Simulation summary

DFT-r2SCAN run on amorphous InGaZnO4 of low density (5.53 g/cm³), Zn atom (neighbours O at 1.93, 1.98, 2.06 and 2.13 Å; nearest metal Zn at 2.80 Å; 3.3 Å from the defect) at interstitial H (charge +1; as a hydroxyl; nearest metals In at 2.5 Å, Zn at 2.6 Å, Zn at 2.8 Å, Ga at 2.9 Å and Zn at 3.2 Å) (remark: such values missed their lab check; a learned potential made the glass) finished: quadrupole coupling C_Q of ⁶⁷Zn = 33.5 MHz, field-gradient asymmetry η = 0.53
DFT-r2SCAN run on amorphous multicomponent oxide with In, Ga and Zn cations in a mole ratio of 3:1:2, O atom (bonded to 2 In and 1 Zn at 1.92 to 2.13 Å), non-defective cell, melt-quench realization 2 (remark: such values missed their lab check; a learned potential made the glass; the sign means little, as η is near 1) finished: quadrupole coupling C_Q of ¹⁷O = 5.39 MHz, field-gradient asymmetry η = 0.91
LAK run on La on Al's site in a stack of amorphous Al2O3 between W(110) electrodes with 6.2 more O per nm², in a-Al2O3, 9.5 Å from the outermost atomic plane of the electrode at interface 1, coordinated by 5 O, 8.8×10¹³ cm⁻² (remark: one site in one model; unstable Bader basins) finished: number of Bader electrons that the electrode gains from the defect = 0.00, Bader charge of the La atom = 2.18 e
PBEsol on r²SCAN geometries run on H-passivated Si(111) (initially one H per top-layer Si) with HCl added at a coverage of 2.6 nm⁻², recoil ejection of SiCl3 from the surface, SiCl3 group with 1 Si–Si back-bond and its Si at 0.82 Å below the outermost atom, launched as a whole along the outward normal, 1.15 nm² surface cell, T = 0 K (remark: the same calculation in r2SCAN missed its lab check on differences between elements' cohesive energies) finished: frozen-atom removal energy (to take neutral SiCl3 far away with every atom frozen) = 2.96 eV